DFT results

amorphous form of InGaZnO4, Zn atom (with a share of the trapped electrons; neighbours O at 1.95, 2.00 and 2.14 Å; nearest metal Zn at 2.48 Å; 3.54 Å from the defect) at interstitial H (charge -1; as a hydroxyl; nearest metals Zn at 2.3 Å, In at 2.4 Å, Zn at 2.4 Å, Zn at 2.5 Å and Zn at 2.8 Å) by r²SCAN ΔSCF (remark: not checked against measurements; a learned potential made the glass; it may ionize in a larger cell; metals trap two of the electrons, and in HSE06 such forms are almost never as stable as charge +1; includes a lasting rearrangement of the glass; without the cell's charged background, about 0.2 eV higher per unit of positive charge) -> XPS chemical shift ΔE_b of the Zn 2p level relative to its mean in the defect-free film -0.63 eV